{"compound": "isolated Pd atom adsorbed at the B-type ledge of Ru(0001) (triangular microfacet geometry)", "method": "transition-state theory on r2SCAN+rVV10 with PBEsol's prefactor", "remark": "this method missed its lab check on barriers; the program warned about an electronic state; the slab's magnetism may be an artefact", "adatom jump rate per path on the terrace at 25 °C [s⁻¹]": 5.3e+08, "adatom jump rate per path on the terrace at 100 °C [s⁻¹]": 2.8e+09, "adatom jump rate per path on the terrace at 250 °C [s⁻¹]": 1.8e+10, "adatom jump rate per path on the terrace at 400 °C [s⁻¹]": 5.3e+10}